DFT results

We ran derived from Berry phases for the Born charges (r2SCAN) on tetragonal Ca3Fe2Zr2SiO12 (space group I4_1/acd, no. 142) and found that its maximum principal value of the zirconium Born effective charge tensor is 6.47 e. We ran derived from Berry phases for the Born charges (r2SCAN) on triclinic YZr5O12 (space group P1, no. 1) and found that its maximum principal value of the zirconium Born effective charge tensor is 6.22 e.